First-principles data

With RPBE, we obtain for the (0001) surface of Mn6Fe7 (R-3m) an adsorption energy of O by RPBE of -0.938 eV.